Compound, Space group, System, Theory, Result
Y₃CuO, "P4/mbm, tetragonal", -, MACE-MPA-0 (machine-learned potential), bulk modulus K 76 GPa
Sr₄Hf₃RuO₁₂, "P4/mmm, tetragonal", at the lattice parameters of Ba₄Hf₃RuO₁₂, DFT-r2SCAN, net spin moment 0.11 Bohr magnetons per atom